Simulation summary

Q: What does ωB97M-V/SMD//B3LYP-D4 give for the GeO₂ model cluster Ge(OH)₃-OGe(OH)₃ at the second transition state of its germanium–oxygen bond scission by HF in aqueous medium (6 further explicit waters, etchant at 1 mol/L, associative path; at this point: H transfer)?
A: The Ge-O Wiberg bond order (bond to the leaving group) is 0.45, the intrinsic atomic orbital charge on the central Ge is 1.78 e and the intrinsic atomic orbital charge on the leaving O is -0.84 e.

Task: estimate the ωB97M-V/SMD//B3LYP-D4 result for the third saddle point on the aqueous path for Ge-O bond breaking in Ge(OH)-OGeOH (cluster model for GeO) by HF and H₃O⁺ (3 further explicit waters, etchant at 1 mol/L, its parts already together, associative path; at this point: H transfer).
Answer: Ge-O Wiberg bond order (bond to the leaving group) 0.64, intrinsic atomic orbital charge on the central Ge 0.96 e and intrinsic atomic orbital charge on the leaving O -0.81 e